Task: estimate the r2SCAN+rVV10 result for a Si dangling bond (backed by two Si and one Ge, a model of the Pb1 centre) near the interface of SiO2 on Si0.75Ge0.25(001) strained to Si (1.0 Å into the Si0.75Ge0.25 from interface 1, total charge 0, reaction: Si• + H2S → Si-SH + H) (remark: one path at one site in one model; an end point may not be fully relaxed; the end is hardly a minimum; not checked against measurements).
Answer: barrier height for the reverse reaction 0.01 eV and reaction energy (negative = exothermic) 1.70 eV

Q: What does rev-vdW-DF2//r2SCAN+rVV10 give for the reaction GaCl3(g) → GaCl2* + Cl* (dissociative adsorption) at the two atoms of one dimer (bare Ge and bare Ge) on otherwise Cl-covered Ge(001)-2×1 (2.56 nm² cell) (remark: r2SCAN+rVV10 missed its lab check on barriers; a higher saddle may lie on the way; a lower path may exist; the saddle covers only a later part of the step; the saddle covers only part of the step)?
A: The activation energy for the back reaction is 0.09 eV.

Task: estimate the rev-vdW-DF2//r2SCAN+rVV10 result for the etch step (*O)2(*SiCl)SiCl + Cl(g) → (*O)2SiCl2 + *SiCl• (Cl• breaking the Si-Si dimer bond; O inserted in two of its back bonds) on Si(100)-(2×1) slab fully Cl-capped at the dimers, one Cl per dimer atom (lateral cell area of 1.18 nm²) (remark: r2SCAN+rVV10 missed its lab check on barriers; a lower path may exist; its electronic state is in doubt; semilocal DFT tends to lower or remove radicals' barriers).
Answer: energy barrier for the back reaction 1.88 eV

Q: What does HISS give for a near-interface Si dangling bond with three Si back-bonds at Al₂O₃/Si(001) (0.9 Å into the Si from interface 1, the upper (001) face of Si against Al2O3, total charge +1, reaction: Si-H → bare Si + H in a nearby bond) (remark: one path at one site in one model; the products have a lower arrangement; the same calculation in HSE06 missed its lab check)?
A: The barrier height for the reverse reaction is 0.61 eV.

Task: estimate the HSE06-D3(BJ)//r2SCAN+rVV10 result for the etch step *Ga + *OH + HCl(g) → *Ga-Cl + H2O(g) (HCl turning OH into H2O) on GaAs(110) terminated by one OH per top Ga and one H per top As (lateral cell area of 1.35 nm²) (remark: not checked against measurements; a higher saddle may lie on the way; the saddle covers only a later part of the step; the saddle covers only part of the step; the surface is metastable, as it has a lower form).
Answer: backward barrier from the adsorbed product state 0.61 eV

Task: estimate the HSE06-D3(BJ)//r2SCAN+rVV10 result for the etch step (*CH2)SiF3 + HF(g) + NH3(g) → *CH3 + NH3(g) + SiF4(g) (HF breaking the last Si-C back bond, with NH3 as the proton's relay) on α-cristobalite SiO₂(101) at a single-silanol coverage of 4.9 groups/nm² (periodic slab with a lateral area of 1.63 nm²) (remark: r2SCAN+rVV10 missed its lab check on barriers; a barrierless path may exist; a higher saddle may lie on the way; the saddle covers only a later part of the step; the saddle covers only part of the step).
Answer: backward barrier from the surface-bound products 1.58 eV

Task: estimate the r2SCAN+rVV10 result for a Si dangling bond (backed by three Si) near the interface of HfSiO4 on Si(001) (0.6 Å into the Si from interface 1, the upper (001) face of Si against HfSiO4, total charge 0, reaction: Si• + HF → Si-F + H) (remark: one path at one site in one model; the released atom ends up bonded, not free; the climb out of an intermediate well exceeds this barrier; more than one step, with one saddle converged; not checked against measurements).
Answer: barrier height for the reverse reaction 0.51 eV

Q: What does rev-vdW-DF2//r2SCAN+rVV10 give for the reaction SiH4(g) + H* → SiH3* + H2(g) (exchange with a surface group; the molecule's H atom bonds to the surface group's H atom, and the rest of the molecule stays on the surface) at a surface P atom on H-covered InP(001)-2×2 (one H per dimer, 1.39 nm² cell) (remark: not checked against measurements)?
A: The backward barrier from the adsorbed products is 1.31 eV.

Q: What does HSE06 give for near-interfacial oxygen vacancy in the SiO₂/Si(001) system (0.1 Å into the Si from interface 1, total charge +1, reaction: Si-H-Si → Si-Si + H on a nearby anion) (remark: one path at one site in one model; more than one step, with one saddle converged; the products have a lower arrangement; not checked against measurements)?
A: The barrier height for the reverse reaction is 0.76 eV.

Q: What does rev-vdW-DF2//r2SCAN+rVV10 give for the etch step (*Si)GeCl3 + *Ge-Cl → *Si + *Ge + GeCl4(g) (GeCl4 leaving, with a neighbour's Cl; once the site has reacted with 2 Cl2) on (2×1) Si₀.₅Ge₀.₅(100) with one chlorine atom chemisorbed on each atom of the surface dimers (at the Ge that starts bonded to Cl at 2.18, Cl at 2.18, Cl at 2.19, Cl at 2.78 and Si at 2.53 Å, whose 2.53 Å bond breaks, 1.22 nm² cell) (remark: r2SCAN+rVV10 missed its lab check on barriers; a higher saddle may lie on the way; includes the strain of a crowded layer; may include the relief of strain in an etched pit; one random arrangement of the alloy; the saddle covers only a later part of the step; the saddle covers only part of the step)?
A: The backward barrier from the surface-bound products is 0.76 eV.

Task: estimate the r2SCAN+rVV10 result for the etch step *Ga + *AsH2 + HF(g) → *Ga-F + AsH3(g) (HF turning AsH2 into AsH3, with its F going to Ga; once the site has reacted with 2 HF) on unpassivated In₀.₅Ga₀.₅As(110) surface (periodic slab with a lateral area of 1.46 nm²) (remark: not checked against measurements; a higher saddle may lie on the way; the alloy is an ordered stand-in; the saddle covers only a later part of the step; the saddle covers only part of the step).
Answer: backward barrier from the surface-bound products 0.08 eV

Task: estimate the HSE06-D3(BJ)//r2SCAN+rVV10 result for the etch step *Zn + *SH + HCl(g) → *Zn-Cl + H2S(g) (HCl turning SH into H2S; once the site has reacted with 1 HCl) on bare zinc-blende ZnS(110) (1.22 nm² cell) (remark: not checked against measurements; a barrierless path may exist; the product is barely a minimum).
Answer: backward barrier from the adsorbed product state 0.03 eV